1. Ti8Ir2Ga(110) in #12, t_film = 8.2 Å: DFT-LDA near-Fermi-level density of states (DOS, window half-width ≈ 0.2 eV) 1.170 states/eV per atom
2. Rb2CdF2Cl2(100) in #139, t_film = 4.6 Å: DFT-LDA CBM depth below vacuum 2.5 eV
3. V3Mo2Pd in #123, neutral Mo on the vanadium site (Mo(V)) (next to 8 Mo and 6 V), calculated in a cell of 24 atoms: r²SCAN average outward relaxation of the first-neighbor shell around the defect 0.013 angstrom, maximum displacement of a host atom from its unrelaxed position 0.031 angstrom
4. Mg2La3Ag in #123, Cu atom occupying an Ag lattice site (Cu(Ag)), 1 out of 4: r²SCAN near-Fermi-level density of states (DOS, window half-width ≈ 0.4 eV) 0.992 states/eV per atom
5. CaIn2SnTe4 in #10, Pb atom occupying an In lattice site (Pb(In)) (site 2 of 2), 1 out of 8: SCAN near-Fermi-level density of states (DOS, window half-width ≈ 0.4 eV) 0.392 states/eV per atom
6. TlCdSbCl6 in #149: HSE calculated largest energy gap near the Fermi level 3.762 eV, calculated occupied-unoccupied gap 3.762 eV
7. HgSbAs in #156, Ga atom occupying a Sb lattice site (Ga(Sb)), 1 out of 9: GGA-PBEsol (remark: doubtful) near-Fermi-level density of states (DOS, window half-width ≈ 0.4 eV) 0.290 states/eV per atom
8. B5N3P2 in R3m, neutral P-on-B antisite (site 3 of 5), 40-atom cell: r²SCAN (remark: doubtful: the result may have an error that comes from the set-up or the analysis) average outward relaxation of the first-neighbor shell around the defect 0.323 angstrom
9. alpha-molybdenum(VI) oxide in #62: DFT-LDA calculated largest energy gap near the Fermi level 1.925 eV, calculated occupied-unoccupied gap 1.925 eV [observed: band gap = 2.9 eV]
10. SrTaIr2Al in #119, Zn atom occupying an Al lattice site (Zn(Al)), 1 out of 5: HSEsol near-Fermi-level density of states (DOS, window half-width ≈ 0.4 eV) 0.517 states/eV per atom
11. GaAl3B2As6 in #156, Se atom occupying an As lattice site (Se(As)) (site 3 of 6), 1 out of 24: AM05 (remark: doubtful: it includes the strain energy of another functional's geometry) ΔE_sub 0.0 eV
12. ZrTaW2C4 in P21/m, (010) surface, 4.7 Å film: r²SCAN mean distance to the closest neighbouring atom 2.083 angstrom, distance between the top and bottom atomic planes of the slab 3.341 angstrom, smallest interatomic separation 1.971 angstrom
13. Ni3InAl2, thin film exposing the (110) face, thickness: approx. 8 Å, indexing: ordered cell, substitution: Ga for outermost Al: r²SCAN-L work function Φ 4.6 eV
14. NbSeTe in #160, two-dimensional crystal, 1 monolayer: r²SCAN+SOC (remark: doubtful: it includes the strain energy of another functional's geometry) formation energy -0.7 eV per atom
15. TlCu3Se2(110) in #12, t_film = 11.1 Å: r²SCAN CBM depth below vacuum 3.6 eV
16. CsAsH2 in Cm, neutral As vacancy, 48-atom cell: HSE (remark: doubtful) total spin moment per cell 1 μ_B
17. Mn4PAs3 in #6, Fe atom occupying a Mn lattice site (Fe(Mn)) (site 2 of 4), 1 out of 16: GGA-PBEsol cell length a 5.330 angstrom, unit-cell parameter b 3.291 angstrom, c 5.917 angstrom, ⟨d⟩ from the doped site to its 10 NNs 2.532 angstrom, ΔV_atom/V_atom -0.358 %
18. TiAu2 in #139, Zr atom occupying an Au lattice site (Zr(Au)), 1 out of 18: GGA-PBEsol ΔE_sub 1.2 eV
19. InAl2P2As(100) in #119, t_film = 8.0 Å: HSE mean distance to the closest neighbouring atom 2.397 angstrom, distance between the top and bottom atomic planes of the slab 6.482 angstrom, smallest interatomic separation 2.331 angstrom
20. TlOCl (thallium oxychloride), I atom occupying a Cl lattice site (I(Cl)) in a sheet, 1 out of 8: HSEsol (remark: doubtful) ionisation energy 8.0 eV
21. La3SeO3 in R-3, neutral La interstitial, 28-atom cell: GGA-PBEsol (remark: doubtful: the cell isn't fully relaxed) total spin moment per cell 1.01 μ_B, largest local spin magnetic moment μ_spin 0.061 μ_B
22. CaGaI3 in C2/m, (110) surface, 12.9 Å film: TASK calculated VBM–CBM gap 4.4 eV
23. Ti2MnIr2CoAl2 in P-4m2, Fe substituting for Mn, 1 in 4: PET-OMat-S (machine-learned potential) ΔE_sub -0.3 eV
24. Hf3Zr2N4 in #12, C atom occupying a N lattice site (C(N)) (next to 5 Hf and 1 Zr), dopant: C, 12.5%: r²SCAN cell length a 10.70 angstrom, unit-cell parameter b 3.215 angstrom, c 7.933 angstrom, ⟨d⟩ from the doped site to its 6 NNs 2.275 angstrom, ΔV_atom/V_atom 0.853 %
25. Ni3AsS(110) in #26, t_film = 9.5 Å: MS-PBEl (remark: doubtful: it includes the strain energy of another functional's geometry) specific surface energy 0.9 J/m2
26. CdPSe2S, Br substituting for Se in a sheet, 1 in 12: DFT-LDA (remark: doubtful) ΔE_sub -0.1 eV
27. Fe3Al5 in #123: MEAM (force field) (remark: without LO-TO splitting) highest Γ-point phonon frequency 328 1/cm
28. Ni2Cu7(10-10) in #162, t_film = 11.2 Å: HSE (remark: doubtful: it includes the strain energy of another functional's geometry) specific surface energy 1.8 J/m2
29. β-gallium(III) oxide, Fe atom occupying a Ga lattice site (Fe(Ga)) (6-fold site), 1 out of 16: SCAN+rVV10 total spin moment per cell 5 μ_B, largest local spin magnetic moment μ_spin 4.154 μ_B
30. CaCoC2O6 in #148, N atom occupying an O lattice site (N(O)), 1 out of 24: HISS calculated largest energy gap near the Fermi level 4.279 eV, calculated occupied-unoccupied gap 4.279 eV, total spin moment per cell 13 μ_B, largest local spin magnetic moment μ_spin 2.758 μ_B
31. ScAu4Zn3 in P4/mmm, neutral Zn vacancy (site 3 of 3), 32-atom cell: OFR2 near-Fermi-level density of states (DOS, window half-width ≈ 0.4 eV) 0.374 states/eV per atom
32. Co2PdSi2 in P4/mbm, (100) surface, 9.9 Å film: HSE (remark: doubtful: it includes the strain energy of another functional's geometry) specific surface energy 2.4 J/m2